| Compound | Symmetry | Functional | Result |
|---|---|---|---|
| Ca₂MnNi₄Ge₃ | P4̄m2 | r²SCAN | germanium 4p occupation number per atom 3.5; occupied Ge 4p band center relative to the Fermi level -3.30 eV |
| Cs3ScCl6 | C2/c | r2SCAN+rVV10 | cesium 5p occupation number per atom 6.0; cesium 5p band centre (filled states only, valence band top at zero) -5.95 eV; scandium 3d occupation number per atom 1.5; chlorine 3p occupation number per atom 5.6; chlorine 3p band centre (filled states only, valence band top at zero) -1.04 eV |
| InGeS₃ | C2/m | r2SCAN+rVV10 | indium 5s occupation number per atom 1.1; indium 5s band centre (filled states only, valence band top at zero) -5.29 eV; indium 5p occupation number per atom 1.6; germanium 4s occupation number per atom 1.2; germanium 4s band centre (filled states only, valence band top at zero) -10.56 eV; germanium 4p occupation number per atom 2.2 |
| RbTlWBr₆ | P3̄1c | r2SCAN+U+rVV10 | rubidium 4p occupation number per atom 6.0; rubidium 4p band centre (filled states only, valence band top at zero) -10.13 eV; thallium 6s occupation number per atom 2.0; thallium 6s band centre (filled states only, valence band top at zero) -3.79 eV; thallium 6p occupation number per atom 0.8; tungsten 5d occupation number per atom 4.3 |